Simulation summary

Within r2SCAN, YbFeNiGe2 (space group I-4m2) is found to have a Vzz(Fe) of -1.43 ×10²¹ V/m², an asymmetry parameter η of the Fe EFG tensor of 0.64, a Vzz(Ni) of 0.40 ×10²¹ V/m², an asymmetry parameter η of the Ni EFG tensor of 0.91, an absolute value of the nuclear quadrupole coupling constant of nickel of 1.58 MHz and a highest nuclear quadrupole resonance frequency of nickel of 0.895 MHz.

HfZr4N6 (space group Cmcm) was studied in HSE06, where its computed Eg equals 0.00 eV.